Computed values

Calculations on Ba2HfO4 (#139) with r²SCAN yield a magnetic moment per atom of 0.00 μB/atom.